Simulation summary

[r2SCAN meta-GGA] SnSr₇Sb₂O₂ (I4/mmm, tetragonal), NSP calculation: cell volume per atom = 29.2 Å^3/atom
[HSE06 hybrid DFT] BiLaCaSrO₆ (P2₁, monoclinic): cell volume per atom = 14.8 Å^3/atom
[r2SCAN meta-GGA] Cu₃BaAs₂ (C2/m, monoclinic): cell volume per atom = 19.4 Å^3/atom
[r2SCAN meta-GGA] Ru₃Sc₃Pa (R3m, rhombohedral): cell volume per atom = 19.1 Å^3/atom
[r2SCAN+rVV10] InLiGe₂O₆ (C2/c, monoclinic): cell volume per atom = 12.0 Å^3/atom
[r2SCAN meta-GGA] Rh₂Sr₃ (R-3, rhombohedral): cell volume per atom = 29.4 Å^3/atom
[r2SCAN meta-GGA] Pb₂Pt₃Te₂ (R-3m, rhombohedral): cell volume per atom = 23.9 Å^3/atom
[r2SCAN+U+rVV10] Fe₃Co₃Li₄Sb₂O₁₆ (P1, triclinic): cell volume per atom = 10.2 Å^3/atom